{"compound": "Ni6 Ta1 V1", "space_group": "No. 65", "system": "uniaxial strain ∥ [100]: +1%", "method": "optB88-vdW", "density of states within about 0.2 eV of the Fermi level [states/eV per atom]": 0.564}
{"compound": "N1 Sc1 Zr1", "space_group": "No. 187", "method": "DFT-PBEsol", "density of states within about 0.2 eV of the Fermi level [states/eV per atom]": 0.364}
{"compound": "Au6 In1 Sn1", "space_group": "No. 225", "method": "rev-vdW-DF2", "density of states within about 0.2 eV of the Fermi level [states/eV per atom]": 0.335}
{"compound": "Ti1 W2", "space_group": "No. 227", "method": "TPSS", "density of states within about 0.2 eV of the Fermi level [states/eV per atom]": 0.468}